DFT results

r²SCAN run on palladium tin selenide (PdSnSe3), P atom occupying a Se lattice site (PSe) (next to 3 Pd) in a sheet, 1 out of 12 finished: ΔE_sub = 0.42 eV
r²SCAN run on intermetallic IrNiCu2Al4 in Cmm2, #35, Co atom occupying an Ir lattice site (CoIr), 1 out of 4 finished: ΔE_sub = 1.27 eV
HSE06 run on wurtzite boron monophosphide, Li atom occupying a B lattice site (LiB), 1 out of 24 (remark: doubtful: it includes the strain energy of another functional's geometry) finished: ΔE_sub = 4.42 eV
PET-OMat-S (machine-learned potential) run on ordered Mg0.25Zn0.75S0.25Se0.75 in Cm, #8, Au atom occupying a Mg lattice site (AuMg), 1 out of 4 finished: ΔE_sub = 3.17 eV
HSE06 run on Sc2TiZnN in P2/m, In substituting for Zn, 1 in 6 finished: ΔE_sub = -0.57 eV
MACE-MPA-0 (machine-learned potential) run on MnNi7 in Fm-3m, Ti substituting for Mn, 1 in 4 finished: ΔE_sub = -1.08 eV
rev-vdW-DF2 run on Y6NiIn2 in P-62m, Zr substituting for Y (14-fold site), 1 in 18 (remark: doubtful: it includes the strain energy of another functional's geometry) finished: ΔE_sub = 0.23 eV
r²SCAN+rVV10 run on Cd2SnO4 in Pbam, Br substituting for O (4-fold site), 1 in 16 finished: ΔE_sub = 3.47 eV
r²SCAN+SOC run on zirconium tantalum carbide (ZrTa3C4) in Pmmm, #47, Hf atom occupying a Zr lattice site (HfZr), 1 out of 4 finished: ΔE_sub = -0.18 eV
PBEsol run on strontium tungsten oxide in C2/c, #15, Pb atom occupying a Sr lattice site (PbSr), 1 out of 4 (remark: doubtful: it relaxed to a cell whose proportions differ from the given one's by over 8%) finished: ΔE_sub = 4.61 eV
SevenNet-0+D3(BJ) (machine-learned potential) run on Ga3AlN2P2 in P3m1, Se substituting for N (next to 1 Al and 3 Ga), 1 in 8 finished: ΔE_sub = -0.10 eV
LDA run on monoclinic Y2O3 in C2/m, Ge substituting for O (site 3 of 5), 1 in 27 (remark: doubtful: it includes the strain energy of another functional's geometry) finished: ΔE_sub = 10.48 eV